With HSE06 (partly with r²SCAN force constants) + T-matrix and Boltzmann transport, we obtain for sulfur on the carbon site in 4H-carborundum (4H polytype, hexagonal (h) C site, charge +2, no free-carrier scattering, 1e20 defects/cm³, averaged over directions) (remark: the same calculation in r2SCAN missed its lab check on dopants that give free carriers; the defect's scattering is probably a little low) a lattice thermal conductivity at 300 K (with only the defect's force-constant change) of 357 W/(m K).